According to r2SCAN, Pt₆AuSn (No. 123) has a density of states N(E) averaged over approximately EF ± 0.4 eV of 0.842 states/eV per atom.
At the r2SCAN level, a neutral vacant titanium site (VTi) (site 1 of 3) in Ti₅Ru₆Al (No. 71) (24-atom cell) shows a density of states N(E) averaged over approximately EF ± 0.4 eV of 0.563 states/eV per atom.
According to TM, VTi₃C₃N (No. 160) has a density of states N(E) averaged over approximately EF ± 0.4 eV of 0.334 states/eV per atom.
At the r2SCAN+SOC level, PdAu₂Cu₄Sn₅ (No. 156) shows a density of states N(E) averaged over approximately EF ± 0.4 eV of 0.396 states/eV per atom.
According to optB88-vdW, ZrTiSn (No. 157) has a density of states N(E) averaged over approximately EF ± 0.4 eV of 0.844 states/eV per atom.
According to optB88-vdW, Zr substituting for Ta in L12 TaRh3 (Pm-3m) (1 in 8) has a density of states N(E) averaged over approximately EF ± 0.4 eV of 0.662 states/eV per atom.
At the PBEsol level, a neutral magnesium-on-zinc antisite defect (MgZn) (8-fold site) in BaMg₆Zn₄ (No. 187) (33-atom cell) shows a density of states N(E) averaged over approximately EF ± 0.4 eV of 0.417 states/eV per atom.
According to BEEF-vdW, a sodium dopant on a titanium site (NaTi) in MoSi2-type Ti₂Pd (No. 139) (1 in 18) has a density of states N(E) averaged over approximately EF ± 0.4 eV of 0.943 states/eV per atom.
At the PBEsol level, Ta₂NbWC₂ (No. 156) shows a density of states N(E) averaged over approximately EF ± 0.4 eV of 0.336 states/eV per atom.
According to r2SCAN, a neutral vacant iridium site (VIr) in TiMo₅Ir₂ (No. 115) (32-atom cell) has a density of states N(E) averaged over approximately EF ± 0.4 eV of 0.933 states/eV per atom.
At the PBEsol level, PdCuAgAu5 (C2/c) (remark: doubtful: it relaxed to a cell whose proportions differ from the given one's by over 8%) shows a density of states N(E) averaged over approximately EF ± 0.4 eV of 0.342 states/eV per atom and an energy relative to the composition-weighted average of PdCuAu₆ and PdCuAg₆ in their I4/mmm forms of -12.38 meV atom⁻¹.
According to HSE06, S substituting for Se (site 1 of 3) in Sc8As3Se4 (C2/m) (25% S) has a density of states N(E) averaged over approximately EF ± 0.4 eV of 0.357 states/eV per atom.
According to HSEsol, CeAgPb (No. 186) has a density of states N(E) averaged over approximately EF ± 0.4 eV of 0.149 states/eV per atom, a spin polarization P close to the Fermi level of 24.41 % and a largest local spin magnetic moment μ_spin of 1.007 μ_B.
At the r2SCAN+SOC level, SrRhAl₄Si₂ (No. 123) shows a density of states N(E) averaged over approximately EF ± 0.4 eV of 0.218 states/eV per atom.
At the r2SCAN+D3(BJ)-ATM+SOC level, an antimony dopant on a selenium site (SbSe) in NbW₃S₆Se₂ (No. 44) (1 in 4) shows a density of states N(E) averaged over approximately EF ± 0.4 eV of 0.376 states/eV per atom.
At the HSE06 level, ZrFe₂Al (No. 71) (remark: doubtful: the cells may be in different spin or electronic states, so their differences needn't come from the stated change) shows a density of states N(E) averaged over approximately EF ± 0.4 eV of 0.449 states/eV per atom, a spin polarization P close to the Fermi level of -52.77 % and a largest local spin magnetic moment μ_spin of 3.239 μ_B.
At the r2SCAN+rVV10 level, a neutral germanium-on-cobalt antisite defect (GeCo) in Co₂GaGe (No. 225) (32-atom cell) shows a density of states N(E) averaged over approximately EF ± 0.4 eV of 0.309 states/eV per atom, a spin polarization P close to the Fermi level of 3.84 %, a cell spin magnetic moment of 11.57 μ_B and a largest local spin magnetic moment μ_spin of 0.902 μ_B.
At the r2SCAN+rVV10 level, a magnesium dopant on a manganese site (MgMn) (next to 6 Co and 2 Mn) in Mn₄Co₃ (No. 148) (1 in 16) shows a density of states N(E) averaged over approximately EF ± 0.4 eV of 0.822 states/eV per atom, a spin polarization P close to the Fermi level of 44.09 %, a cell spin magnetic moment of 59.91 μ_B and a largest local spin magnetic moment μ_spin of 3.608 μ_B.
At the PBEsol level, a lutetium dopant on a scandium site (LuSc) in Sc₂ZnAl₃ (No. 166) (1 in 8) shows a density of states N(E) averaged over approximately EF ± 0.4 eV of 0.673 states/eV per atom.
At the rev-vdW-DF2 level, a neutral vacant bromine site (VBr) (site 2 of 3) in ZrBr₂Cl (No. 38) (32-atom cell) shows a density of states N(E) averaged over approximately EF ± 0.4 eV of 0.682 states/eV per atom.
At the BEEF-vdW level, a neutral vacant arsenic site (VAs) (next to 4 In) in In₅AlN₄As₂ (No. 156) (36-atom cell) shows a density of states N(E) averaged over approximately EF ± 0.4 eV of 0.143 states/eV per atom.
According to AM05, the neutral nickel self-interstitial (Niᵢ) in ZrNiSi (No. 62) (24-atom cell) (remark: doubtful: the average over energy may be far from the value at the Fermi level itself, and can even change the other way) has a density of states N(E) averaged over approximately EF ± 0.4 eV of 0.533 states/eV per atom.
At the r2SCAN+D3(BJ) level, Cu₂InSe₂S (No. 9) shows a density of states N(E) averaged over approximately EF ± 0.4 eV of 0.466 states/eV per atom.
According to SCAN, an iodine dopant on a tellurium site (ITe) (site 1 of 2) in La₈GeP₃Te₄ (No. 166) (1 in 8) has a density of states N(E) averaged over approximately EF ± 0.4 eV of 0.392 states/eV per atom.
According to WC, Ru substituting for Fe (13-fold site) in Fe5Al8 (I-43m) (1 in 10) has a density of states N(E) averaged over approximately EF ± 0.4 eV of 0.547 states/eV per atom, a spin polarization P close to the Fermi level of -49.75 %, a cell spin magnetic moment of 14.64 μ_B and a largest local spin magnetic moment μ_spin of 2.025 μ_B.
According to PBEsol, a neutral Ga vacancy (next to 4 N) in Ga3Al3N4As2 (P3m1) (36-atom cell) has a density of states N(E) averaged over approximately EF ± 0.4 eV of 0.101 states/eV per atom.
According to optPBE-vdW, Ti₅VSn₂O₂ (No. 38) has a density of states N(E) averaged over approximately EF ± 0.4 eV of 0.788 states/eV per atom.
At the HSEsol+SOC level, a bismuth dopant on a silicon site (BiSi) in Nb₅Si₃ (No. 193) (16.7% Bi) (remark: doubtful: the average over energy may be far from the value at the Fermi level itself, and can even change the other way) shows a density of states N(E) averaged over approximately EF ± 0.4 eV of 0.420 states/eV per atom.
According to HSE06, a platinum dopant on an iridium site (PtIr) in IrNi₂ (No. 139) (20% Pt) has a density of states N(E) averaged over approximately EF ± 0.4 eV of 0.340 states/eV per atom and a spin polarization P close to the Fermi level of -23.62 %.
At the r2SCAN+SOC level, As substituting for Ge in Sr2Au4Al3Ge (P-4m2) (1 in 4) shows a density of states N(E) averaged over approximately EF ± 0.4 eV of 0.401 states/eV per atom.
According to PBEsol, Pd2P (Cmc21) has a density of states N(E) averaged over approximately EF ± 0.4 eV of 0.339 states/eV per atom, a G_VRH of 37.56 GPa, a modulus of elasticity (Hill average) of 104.8 GPa, an isotropic Poisson ratio (VRH) of 0.395, a longitudinal wave velocity of the polycrystalline aggregate of 4.771 km/s and a polycrystalline transverse sound velocity of 1.988 km/s.
At the HSE03 level, Ge substituting for Al in MgSc2Ru4Al (P4/mmm) (1 in 4) shows a density of states N(E) averaged over approximately EF ± 0.4 eV of 0.744 states/eV per atom.